CoTa (No. 63) was studied in AM05 (remark: doubtful: it includes the strain energy of another functional's geometry), where its formation energy equals -0.22 eV per atom.
TaZrC₂ (No. 129) was studied in HSE06 (remark: doubtful: it includes the strain energy of another functional's geometry), where its formation energy equals -0.89 eV per atom.
KLiTlSb (R3m) was studied in PET-OMAD-S (machine-learned potential), where its formation energy equals -0.38 eV per atom.
A 2D sheet of TaZr₃Te₈ (No. 166) (1 layer) was studied in rVV10, where its formation energy equals -0.56 eV per atom.
Sc₈CS₄ (No. 166) was studied in TM (remark: doubtful: it includes the strain energy of another functional's geometry), where its formation energy equals -1.37 eV per atom.
Within PET-OMat-S (machine-learned potential), Al₅Mn (No. 182) is found to have a formation energy of -0.13 eV per atom.
Within PBEsol, Sr4CaBi2O2 (P4/mmm) is found to have a formation energy of -1.80 eV per atom.
Within PBEsol, Ca₂Sr₄SSe₃Te₂ (No. 12) is found to have a formation energy of -1.91 eV per atom.
Pd₂PtHf (No. 139) was studied in BEEF-vdW (remark: doubtful: it includes the strain energy of another functional's geometry), where its formation energy equals -0.84 eV per atom.
Pt2CuZn (I4/mmm) was studied in r²SCAN+SOC (remark: doubtful: it includes the strain energy of another functional's geometry), where its formation energy equals -0.39 eV per atom.
CdHg2SeTe2 (Cmc21) was studied in r2SCAN, where its formation energy equals -0.35 eV per atom.
NiTi₂ (No. 227) was studied in r2SCAN, where its formation energy equals -0.29 eV per atom. In experiments on it, the formation enthalpy is -20 kcal/mol (298 K).
Y2SSe2 (C2/m) was studied in mBEEF, where its formation energy equals -2.20 eV per atom.
Within r2SCAN, Ag₅Pd₂La₄ (No. 10) is found to have a formation energy of -0.43 eV per atom.
Within PBEsol, Pd₈CoFeMn (No. 8) (remark: doubtful) is found to have a formation energy of -0.07 eV per atom.
Within PBEsol, AlCuRhSc (No. 216) is found to have a formation energy of -0.68 eV per atom.
ZnAu₂GeS₄ (No. 31) was studied in PBEsol+D3 (remark: doubtful: it includes the strain energy of another functional's geometry), where its formation energy equals -0.26 eV per atom.
Pt₂CoGe₄ (No. 12) was studied in HSE06 (remark: doubtful: it includes the strain energy of another functional's geometry), where its formation energy equals -0.31 eV per atom.
HfTaNb (P3m1) was studied in BEEF-vdW (remark: doubtful: it includes the strain energy of another functional's geometry), where its formation energy equals 0.06 eV per atom.
Cu₂Bi₆SiGeSe₁₄ (No. 143) was studied in r2SCAN, where its formation energy equals -0.36 eV per atom.
A 2D sheet of NbSeSI₂ (No. 2) (1 layer) was studied in r²SCAN+D3(BJ), where its formation energy equals -0.82 eV per atom.
Within PBEsol, Co2RuNiCu3 (Amm2) is found to have a formation energy of 0.15 eV per atom.
Within HSE06, Cd₂Pb₂S₃Te (No. 8) is found to have a formation energy of -0.53 eV per atom.
Within r2SCAN, Ge₃SnSi₄ (No. 8) is found to have a formation energy of 0.05 eV per atom.